Calculated properties

a collision-limit estimate on PBE0-D3(BJ) with Lindemann falloff predicts that the gas-phase reaction Al(N(CH3)2)2(MeCp) → Al(N(CH3)2)(CH3N)(MeCp) + CH3 (remark: not checked against measurements) has a decadic logarithm of the maximum rate coefficient in s⁻¹ at 300 °C in 100 Pa of N2 of -11.0.

transition-state theory on optB88-vdW//r2SCAN+rVV10 (no better than guessing on published processes) predicts that the initial uptake of MoCl5 after the inhibitor acetylacetone (enol) (100 Pa; a layer with a one-molecule gap in each cell wherever it stays) on adsorbate-free TiN(100) paired with non-crystalline SiO2 bearing 4.1 OH per square nanometre (gas-phase precursor at a pressure of 10 Pa) (remark: r2SCAN+rVV10 missed its lab check on sticking probabilities; first steps on ideal surfaces, not a film's selectivity; one patch of a glass that a learned potential made; the slab has a lower form; this approach missed its lab check on selectivity; uptake on SiO2 may be too low; uptake on TiN(100) may be too high) has a log10(rate on TiN(100) / rate on SiO2) at 250 °C of 0.0, a log10(rate on TiN(100) / rate on SiO2) at 400 °C of 0.4 and a log10(rate on TiN(100) / rate on SiO2) at 550 °C of 1.0.